Crystal & Symmetry & Theory & Result \\
\hline
Al2Cu5Pt & Pbam & r2SCAN meta-GGA & optical absorption per unit volume of a small spherical particle in water between 400 and 700 nm 24 μm²/μm³; optical absorption per unit volume of a small spherical particle in water between 700 and 1350 nm 2.8 μm²/μm³ \\
Li2O6TeZr & R3 & r2SCAN meta-GGA & C11 247 GPa; C12 49.2 GPa; C13 91.7 GPa; C33 255 GPa; C44 120 GPa; C14 -27.8 GPa \\
B20Ni21Zn2 & I4/mmm & r2SCAN meta-GGA & bare intraband plasma frequency ħω_p 1.97 eV; smallest principal Drude plasma energy ħω_p 1.80 eV; lowest bulk plasmon energy 21.97 eV; percentage of solar radiation absorbed by an opaque slab 50 %; visible transmittance T_vis at a film thickness of 10 nm 29 %; width of the hyperbolic region 0.00 eV \\
AgBe2Cl6Na & C2/c & HSE06 hybrid DFT & theoretical band gap 5.21 eV \\
Li5Mn2NiO8 & C2/m & r2SCAN+U & energy above hull (E_hull) 34 meV/atom; density ρ 4.17 g/cc \\
C17H12MnNO4 & P-1 & r2SCAN+rVV10 & shortest H–C bond length 1.08 angstrom; shortest C–O bond length 1.15 angstrom; shortest N–C bond length 1.29 angstrom; smallest carbon–carbon separation d_min 1.38 angstrom; shortest Mn–C bond length 1.77 angstrom \\
P2PdS6 & C2 & r2SCAN+rVV10 & C44 5.4 GPa; C55 7.9 GPa; C66 36.1 GPa; C15 -0.4 GPa; C25 -0.6 GPa; C35 0.1 GPa \\
AgIn7La2 & P4mm & r2SCAN meta-GGA & heat of formation -0.43 eV/atom \\
C15H9BrCl2O & P-1 & r2SCAN+rVV10 & electron occupation of the 2p subshell per carbon atom 2.7; occupied C 2p band center relative to the valence band maximum -4.81 eV; electron occupation of the 1s subshell per hydrogen atom 0.7; occupied H 1s band center relative to the valence band maximum -5.76 eV; electron occupation of the 2p subshell per oxygen atom 4.6; occupied O 2p band center relative to the valence band maximum -2.94 eV \\
AgCaCl5Hg & C2/c & r2SCAN+rVV10 & heat of formation -1.45 eV/atom \\
MgScZn & P63/mmc & r2SCAN meta-GGA & reflectivity at 450 nm 52 %; reflectivity at 550 nm 48 %; reflectivity at 633 nm 51 %; reflectivity at 650 nm 51 % \\
MgRu2Sc3 & P4/mmm & r2SCAN meta-GGA & optical absorption per unit volume of a small spherical particle in water between 400 and 700 nm 17 μm²/μm³; optical absorption per unit volume of a small spherical particle in water between 700 and 1350 nm 7.3 μm²/μm³ \\
CdCsNaS2 & I-4m2 & r2SCAN + spin-orbit coupling & SOC-induced valence-band spin splitting 0.00 meV; spin-orbit-induced spin splitting in the conduction band 0.00 meV \\
As2BaCoIr & I-4m2 & r2SCAN meta-GGA & C11 142 GPa; C12 27.8 GPa; C13 59.0 GPa; C33 101 GPa; C44 35.0 GPa; C66 30.2 GPa \\
C8H6Cl2LiN2O5 & P-1 & r2SCAN+rVV10 shifted to the HSE06 gap & refractive index at 589 nm for light polarized at 28° to a 0.99; refractive index at 589 nm for light polarized at 47° to b 2.41; refractive index n for 589 nm light polarised at 27° to the c axis 2.45 \\
LaTbNBr3 & C2/m & r2SCAN+rVV10 & magnitude of the N quadrupole coupling constant 0.772 MHz; highest N NQR frequency 0.608 MHz \\